Simulation summary

Calculations on the reaction SiH4(g) + NH2* → NH(SiH3)* + H2(g) (exchange with a surface group; the two bonds swap partners) at a surface Al atom on otherwise clean (10-10)-oriented AlN surface (a neighbouring N bears H, 1.23 nm² cell) with transition-state theory on HSE06-D3(BJ)//r²SCAN+rVV10 (remark: not checked against measurements; other bonds change too) yield a log₁₀ of the rate of crossing the barrier from the gas, per free site, in s⁻¹, at p = 1 Torr and T = 1100 °C of -1.2, a log₁₀ of the rate of crossing the barrier from the gas, per free site, in s⁻¹, at p = 1 Torr and T = 1350 °C of -0.7, a log₁₀ of the rate of crossing the barrier from the gas, per free site, in s⁻¹, at p = 1 Torr and T = 1600 °C of -0.2, a log10 of the rate constant in s⁻¹ from the adsorbed state at 1100 °C of 7.5, a log10 of the rate constant in s⁻¹ from the adsorbed state at 1350 °C of 8.4 and a log10 of the rate constant in s⁻¹ from the adsorbed state at 1600 °C of 9.0.
With transition-state theory on RPBE//r²SCAN+rVV10, we obtain for the etch step (*O)3Si(OSi(CH3)3) + H2O(g) → (*O)2Si(OH)(OSi(CH3)3) + *OH (H2O breaking the Si-O back bond) on a-SiO2 with 2.1 OSiMe3/nm² and 2.1 OH/nm² (at the Si that starts bonded to O at 1.59, O at 1.61, O at 1.65 and O at 1.65 Å, whose 1.65 Å bond breaks, 1.45 nm² cell) (remark: r2SCAN+rVV10 missed its lab check on barriers; one patch of a glass that a learned potential made; one site of one small amorphous model) a base-10 logarithm of the reaction rate in s⁻¹ per unoccupied site, starting from the gaseous reactant at 1 Torr and 25 °C of -14.6, a base-10 logarithm of the reaction rate in s⁻¹ per unoccupied site, starting from the gaseous reactant at 1 Torr and 250 °C of -7.7 and a base-10 logarithm of the reaction rate in s⁻¹ per unoccupied site, starting from the gaseous reactant at 1 Torr and 600 °C of -4.0.
With transition-state theory on rev-vdW-DF2//r²SCAN+rVV10, we obtain for the reaction N2H4(g) → N2H3* + H* (dissociative adsorption; N2H3 goes to the In rest atom and H to the In adatom) at an adatom and the nearest rest atom (bare In and bare In) on clean InN(0001)-2×2 with In adatoms (1.30 nm² cell) (remark: r2SCAN+rVV10 missed its lab check on barriers; its electronic state is in doubt) a log₁₀ of the rate of crossing the barrier from the gas, per free site, in s⁻¹, at p = 1 Torr and T = 400 °C of 3.3, a log₁₀ of the rate of crossing the barrier from the gas, per free site, in s⁻¹, at p = 1 Torr and T = 550 °C of 3.0 and a log₁₀ of the rate of crossing the barrier from the gas, per free site, in s⁻¹, at p = 1 Torr and T = 700 °C of 2.9.
Calculations on the reaction GeH4(g) + H* → GeH3* + H2(g) (exchange with a surface group; the molecule's Ge atom gives one of its own H atoms to the leaving group, and takes the surface's) at a surface Si atom on hydrogen-terminated Si(001)-2×1 surface with one phosphorus atom just beneath the reaction site (2.36 nm² cell) with transition-state theory on HSE06-D3(BJ)//r²SCAN+rVV10 (remark: not checked against measurements; its electronic state is in doubt) yield a log₁₀ of the rate of crossing the barrier from the gas, per free site, in s⁻¹, at p = 1 Torr and T = 400 °C of -9.0, a log₁₀ of the rate of crossing the barrier from the gas, per free site, in s⁻¹, at p = 1 Torr and T = 600 °C of -5.7, a log₁₀ of the rate of crossing the barrier from the gas, per free site, in s⁻¹, at p = 1 Torr and T = 800 °C of -3.6, a log₁₀ of the rate of crossing the barrier from the gas, per free site, in s⁻¹, at p = 1 Torr and T = 1000 °C of -2.1, a log10 of the rate constant in s⁻¹ from the adsorbed state at 400 °C of -1.8 and a log10 of the rate constant in s⁻¹ from the adsorbed state at 600 °C of 1.8.
With transition-state theory on rev-vdW-DF2//r²SCAN+rVV10, we obtain for the etch step Cl2(g) → Cl (on a further H) + Cl (on the site's own Ge and its neighbour Ge), with the surface's Ge-Ge (the named bond) and Ge-Ge and Ge-H parted, which frees HCl (the first reaction of Cl2 near the Ge-Ge back bond of (*Ge)(*GeH)GeCl2; once the site has reacted with 1 HCl) on Ge(110) terminated with one H per outermost Ge atom (1.36 nm² cell) (remark: r2SCAN+rVV10 missed its lab check on barriers; a lower path may exist; another bond may react more easily) a log10 of the rate per vacant site in s⁻¹ for barrier crossing from the gas phase, 1 Torr and 25 °C of 3.5, a log10 of the rate per vacant site in s⁻¹ for barrier crossing from the gas phase, 1 Torr and 250 °C of 3.2, a log10 of the rate per vacant site in s⁻¹ for barrier crossing from the gas phase, 1 Torr and 600 °C of 3.1, a log10 of the rate constant (s⁻¹) from the adsorbed state at 25 °C of 9.0, a log10 of the rate constant (s⁻¹) from the adsorbed state at 250 °C of 10.5 and a log10 of the rate constant (s⁻¹) from the adsorbed state at 600 °C of 11.2.
Calculations on the etch step ClF3(g) → ClF (near the surface, with no covalent bond to it) + F (held as an anion, near the surface but with no covalent bond to it) + F (on the site's own Si), with the surface's Si-Si parted (the first reaction of ClF3 near the Si-Si dimer bond of (*Si)2(*SiCl)SiCl) on Si(100)(2×1) with two Cl atoms per dimer (one on each Si) (1.18 nm² cell) with transition-state theory on rev-vdW-DF2//r²SCAN+rVV10 (remark: r2SCAN+rVV10 missed its lab check on barriers; a spin crossing wasn't calculated; another bond may react more easily; the path was followed in a higher electronic state) yield a base-10 logarithm of the reaction rate in s⁻¹ per unoccupied site, starting from the gaseous reactant at 1 Torr and 25 °C of 3.3, a base-10 logarithm of the reaction rate in s⁻¹ per unoccupied site, starting from the gaseous reactant at 1 Torr and 250 °C of 2.6, a base-10 logarithm of the reaction rate in s⁻¹ per unoccupied site, starting from the gaseous reactant at 1 Torr and 600 °C of 2.4, a log10 of the rate constant in s⁻¹ for reaction from the adsorbed state at 25 °C of 10.4, a log10 of the rate constant in s⁻¹ for reaction from the adsorbed state at 250 °C of 11.5 and a log10 of the rate constant in s⁻¹ for reaction from the adsorbed state at 600 °C of 12.0.
With transition-state theory on RPBE//r²SCAN+rVV10, we obtain for the reaction O-ZrCl3* + H2O → O-ZrCl2(OH)* + HCl (co-reactant's ligand exchange; following O-H* + ZrCl4 → O-ZrCl3* + HCl; the grafted Zr is bonded to one O and one OH of the surface) on a-HfO2 surface with an areal OH density of 6.7 × 10¹⁴ cm⁻² (1.19 nm² cell) (remark: r2SCAN+rVV10 missed its lab check on barriers; a higher saddle may lie on the way; one patch of a glass that a learned potential made; the barrier may be largely the molecule's release from another site; the saddle may be that of another motion) a base-10 logarithm of the forward reaction rate (s⁻¹ per vacant site) for the gaseous reactant at 1 Torr and 200 °C of -0.7, a base-10 logarithm of the forward reaction rate (s⁻¹ per vacant site) for the gaseous reactant at 1 Torr and 300 °C of 0.3, a base-10 logarithm of the forward reaction rate (s⁻¹ per vacant site) for the gaseous reactant at 1 Torr and 400 °C of 0.9, a log10 of the rate constant (s⁻¹) for reaction from the adsorbed state at 100 °C of 4.8, a log10 of the rate constant (s⁻¹) for reaction from the adsorbed state at 200 °C of 7.1 and a log10 of the rate constant (s⁻¹) for reaction from the adsorbed state at 300 °C of 8.6.
With transition-state theory on rev-vdW-DF2//r²SCAN+rVV10, we obtain for the reaction NH3(g) + H* → NH2* + H2(g) (exchange with a surface group; the two bonds swap partners) at a surface Si atom on 4H-SiC(11-20):H surface (1.07 nm² cell) (remark: not checked against measurements) a base-10 logarithm of the forward reaction rate (s⁻¹ per vacant site) for the gaseous reactant at 1 Torr and 1100 °C of -4.4, a base-10 logarithm of the forward reaction rate (s⁻¹ per vacant site) for the gaseous reactant at 1 Torr and 1350 °C of -3.1 and a base-10 logarithm of the forward reaction rate (s⁻¹ per vacant site) for the gaseous reactant at 1 Torr and 1600 °C of -2.2.
Calculations on the reaction N-Ta(NtBu)(NEt2)2* + NH2 → N-Ta(NtBu)(NEt2)(NEtCHMe)* + NH3 (hydrogen abstraction by a radical; following N-H* + Ta(NtBu)(NEt2)3 → N-Ta(NtBu)(NEt2)2* + HNEt2; the grafted Ta is bonded to one N of the surface) on θ-TaN(0001), with a full layer of NH in the places of the next N (0.89 nm² cell) with transition-state theory on RPBE//r²SCAN+rVV10 (remark: not checked against measurements; a structure isn't fully relaxed; its electronic state is in doubt) yield a log₁₀ of the rate of crossing the barrier from the gas, per free site, in s⁻¹, at p = 1 Torr and T = 400 °C of 3.5.
With transition-state theory on HSE06-D3(BJ)//r²SCAN+rVV10, we obtain for the reaction N-H* + WF6 → N-WF5* + HF (first ligand exchange) on β-Si3N4(10-10) (NH2: 4.5/nm², NH: 4.5/nm²) (1.32 nm² cell) (remark: r2SCAN+rVV10 missed its lab check on barriers; other bonds change too) a base-10 logarithm of the forward reaction rate (s⁻¹ per vacant site) for the gaseous reactant at 1 Torr and 200 °C of 4.4, a base-10 logarithm of the forward reaction rate (s⁻¹ per vacant site) for the gaseous reactant at 1 Torr and 300 °C of 3.7, a base-10 logarithm of the forward reaction rate (s⁻¹ per vacant site) for the gaseous reactant at 1 Torr and 400 °C of 3.3, a log10 of the rate constant (s⁻¹) for reaction from the adsorbed state at 100 °C of 2.5, a log10 of the rate constant (s⁻¹) for reaction from the adsorbed state at 200 °C of 4.8 and a log10 of the rate constant (s⁻¹) for reaction from the adsorbed state at 300 °C of 6.3.
Calculations on the reaction O-H* + InMe3 → O-InMe2* + CH4 (first ligand exchange) on GaAs(110), outermost Ga atoms each bonded to one OH, outermost As atoms each bonded to one H (1.35 nm² cell) with transition-state theory on RPBE//r²SCAN+rVV10 (remark: r2SCAN+rVV10 missed its lab check on barriers) yield a log₁₀ of the rate of crossing the barrier from the gas, per free site, in s⁻¹, at p = 1 Torr and T = 100 °C of -10.5, a log₁₀ of the rate of crossing the barrier from the gas, per free site, in s⁻¹, at p = 1 Torr and T = 200 °C of -8.6, a log₁₀ of the rate of crossing the barrier from the gas, per free site, in s⁻¹, at p = 1 Torr and T = 300 °C of -7.3 and a log₁₀ of the rate of crossing the barrier from the gas, per free site, in s⁻¹, at p = 1 Torr and T = 400 °C of -6.4.
With transition-state theory on HSE06-D3(BJ)//r²SCAN+rVV10 with a ωB97M-V cluster correction, we obtain for the etch step (*C)3CF + F(g) → (*C)2CF2 + *C• (F• breaking the C-C back bond) on diamond(111):F, one F on each outermost C (0.88 nm² cell) (remark: r2SCAN+rVV10 missed its lab check on barriers; semilocal DFT tends to lower or remove radicals' barriers) a log10 of the rate per vacant site in s⁻¹ for barrier crossing from the gas phase, 1 Torr and 25 °C of -100, a log10 of the rate per vacant site in s⁻¹ for barrier crossing from the gas phase, 1 Torr and 250 °C of -55.4 and a log10 of the rate per vacant site in s⁻¹ for barrier crossing from the gas phase, 1 Torr and 600 °C of -31.6.
Calculations on the etch step CH3F(g) → CH3 (on 1 O) + F (on 1 Al) (CH3F breaking its C-F bond) on adsorbate-free α-Al2O3(1-102) (1.22 nm² cell) with transition-state theory on HSE06-D3(BJ)//r²SCAN+rVV10 (remark: not checked against measurements) yield a base-10 logarithm of the reaction rate in s⁻¹ per unoccupied site, starting from the gaseous reactant at 1 Torr and 250 °C of -8.9, a base-10 logarithm of the reaction rate in s⁻¹ per unoccupied site, starting from the gaseous reactant at 1 Torr and 600 °C of -4.5, a log10 of the rate constant in s⁻¹ for reaction from the adsorbed state at 25 °C of -18.6, a log10 of the rate constant in s⁻¹ for reaction from the adsorbed state at 250 °C of -5.3 and a log10 of the rate constant in s⁻¹ for reaction from the adsorbed state at 600 °C of 1.8.
Calculations on the etch step SF4(g) → F (on 1 W) + SF3 (on 1 O) (SF4 breaking its S-F bond) on pristine monoclinic WO3(001) (1.08 nm² cell) with transition-state theory on rev-vdW-DF2//r²SCAN+rVV10 (remark: not checked against measurements; a higher saddle may lie on the way) yield a log10 of the rate per vacant site in s⁻¹ for barrier crossing from the gas phase, 1 Torr and 25 °C of -8.1, a log10 of the rate per vacant site in s⁻¹ for barrier crossing from the gas phase, 1 Torr and 250 °C of -4.6, a log10 of the rate per vacant site in s⁻¹ for barrier crossing from the gas phase, 1 Torr and 600 °C of -2.5, a log10 of the rate constant (s⁻¹) from the adsorbed state at 25 °C of -7.9, a log10 of the rate constant (s⁻¹) from the adsorbed state at 250 °C of 0.7 and a log10 of the rate constant (s⁻¹) from the adsorbed state at 600 °C of 5.3.
With transition-state theory on RPBE//r²SCAN+rVV10, we obtain for the reaction NH2N(CH3)2(g) → NH2* + N(CH3)2* (dissociative adsorption; NH2 goes to the N atom and N(CH3)2 to the Ga atom) at two top atoms that face each other across a trough (bare Ga and bare N) on GaN(10-10) clean surface (1.32 nm² cell) (remark: r2SCAN+rVV10 missed its lab check on barriers) a log₁₀ of the rate of crossing the barrier from the gas, per free site, in s⁻¹, at p = 1 Torr and T = 700 °C of -5.1, a log₁₀ of the rate of crossing the barrier from the gas, per free site, in s⁻¹, at p = 1 Torr and T = 900 °C of -3.9, a log₁₀ of the rate of crossing the barrier from the gas, per free site, in s⁻¹, at p = 1 Torr and T = 1100 °C of -3.0, a log10 of the rate constant in s⁻¹ from the adsorbed state at 700 °C of 3.5, a log10 of the rate constant in s⁻¹ from the adsorbed state at 900 °C of 5.4 and a log10 of the rate constant in s⁻¹ from the adsorbed state at 1100 °C of 6.8.
With transition-state theory on rev-vdW-DF2//r²SCAN+rVV10, we obtain for the etch step H2O2(g) → H2O (near the surface, with no covalent bond to it) + O (on a further Si and a further Si), with the surface's Si-Si parted (the first reaction of H2O2 near the Si-Ge back bond of (*Ge)2(*GeH)SiH) on Si0.5Ge0.5(100)-(2×1):H (one H per dimer atom) (near the site: one Ge that starts bonded to Si at 2.39, Si at 2.40, Si at 2.44 and Ge at 2.45 Å, 1.22 nm² cell) (remark: r2SCAN+rVV10 missed its lab check on barriers; another bond may react more easily; one random arrangement of the alloy) a base-10 logarithm of the reaction rate in s⁻¹ per unoccupied site, starting from the gaseous reactant at 1 Torr and 25 °C of -2.8, a base-10 logarithm of the reaction rate in s⁻¹ per unoccupied site, starting from the gaseous reactant at 1 Torr and 250 °C of -0.8, a base-10 logarithm of the reaction rate in s⁻¹ per unoccupied site, starting from the gaseous reactant at 1 Torr and 600 °C of 0.6, a log10 of the rate constant in s⁻¹ for reaction from the adsorbed state at 25 °C of 2.9, a log10 of the rate constant in s⁻¹ for reaction from the adsorbed state at 250 °C of 6.5 and a log10 of the rate constant in s⁻¹ for reaction from the adsorbed state at 600 °C of 8.5.
Calculations on the etch step SF6(g) → F (on 3 Co) + SF5 (on 2 Co), where the SF5 is held only through its F, with no bond from its S to the surface (SF6 breaking its S-F bond) on uncovered Co(0001) surface (0.84 nm² cell) with transition-state theory on RPBE//r²SCAN+rVV10 (remark: not checked against measurements; a lower path may exist) yield a log10 of the rate per vacant site in s⁻¹ for barrier crossing from the gas phase, 1 Torr and 25 °C of -7.4, a log10 of the rate per vacant site in s⁻¹ for barrier crossing from the gas phase, 1 Torr and 250 °C of -2.5 and a log10 of the rate per vacant site in s⁻¹ for barrier crossing from the gas phase, 1 Torr and 600 °C of 0.3.
Calculations on the reaction PH3(g) → PH2* + H* (dissociative adsorption; PH2 goes to the Ga atom and H to the Bi atom) at two bonded surface atoms (bare Ga and bare Bi) on GaAs(110) clean surface (1.35 nm² cell) with transition-state theory on ωB97M-V//r²SCAN+rVV10 (remark: r2SCAN+rVV10 missed its lab check on barriers; a higher saddle may lie on the way) yield a log₁₀ of the rate of crossing the barrier from the gas, per free site, in s⁻¹, at p = 1 Torr and T = 400 °C of -5.5, a log₁₀ of the rate of crossing the barrier from the gas, per free site, in s⁻¹, at p = 1 Torr and T = 550 °C of -3.9, a log₁₀ of the rate of crossing the barrier from the gas, per free site, in s⁻¹, at p = 1 Torr and T = 700 °C of -2.8, a log10 of the rate constant in s⁻¹ from the adsorbed state at 400 °C of -0.2, a log10 of the rate constant in s⁻¹ from the adsorbed state at 550 °C of 2.2 and a log10 of the rate constant in s⁻¹ from the adsorbed state at 700 °C of 3.9.
Calculations on the reaction BCl3(g) + H* → BCl2* + HCl(g) (exchange with a surface group; the two bonds swap partners) at a surface Sn atom next to Ge on H-covered Ge(001)-2×1 (2.56 nm² cell) with transition-state theory on rev-vdW-DF2//r²SCAN+rVV10 (remark: not checked against measurements) yield a log₁₀ of the rate of crossing the barrier from the gas, per free site, in s⁻¹, at p = 1 Torr and T = 300 °C of -6.5, a log₁₀ of the rate of crossing the barrier from the gas, per free site, in s⁻¹, at p = 1 Torr and T = 400 °C of -5.2, a log₁₀ of the rate of crossing the barrier from the gas, per free site, in s⁻¹, at p = 1 Torr and T = 500 °C of -4.2, a log10 of the rate constant in s⁻¹ from the adsorbed state at 300 °C of 1.9, a log10 of the rate constant in s⁻¹ from the adsorbed state at 400 °C of 3.6 and a log10 of the rate constant in s⁻¹ from the adsorbed state at 500 °C of 4.9.
Calculations on the reaction NH3 → NH2* + H* (dissociative adsorption) on W(110) with a 0.5 ML p(2×1) O overlayer in threefold hollow sites (1.13 nm² cell) with transition-state theory on rev-vdW-DF2//r²SCAN+rVV10 (remark: r2SCAN+rVV10 missed its lab check on barriers) yield a log₁₀ of the rate of crossing the barrier from the gas, per free site, in s⁻¹, at p = 1 Torr and T = 200 °C of 2.7, a log₁₀ of the rate of crossing the barrier from the gas, per free site, in s⁻¹, at p = 1 Torr and T = 300 °C of 2.6, a log₁₀ of the rate of crossing the barrier from the gas, per free site, in s⁻¹, at p = 1 Torr and T = 400 °C of 2.5, a log10 of the rate constant in s⁻¹ from the adsorbed state at 100 °C of 0.2, a log10 of the rate constant in s⁻¹ from the adsorbed state at 200 °C of 2.8 and a log10 of the rate constant in s⁻¹ from the adsorbed state at 300 °C of 4.5.